Computed values

At the PBE level, a free-standing 2D crystal of Hf$_2$Ta$_2$S$_4$TeSe$_3$ shows an alloy formation energy referenced to the corresponding HfTaS$_2$Se$_2$ and HfTaS$_2$Te$_2$ sheets of 1.196 meV per atom.